compound; symmetry; functional; remark; energy of mixing from CsNa2CuS2 and RbNa2CuS2 in the I4/mmm structure [meV/atom]
CsCu2Na4RbS4; Cmmm, orthorhombic; GGA-PBEsol; doubtful: the cell and its end members may not have kept one structure; 0.445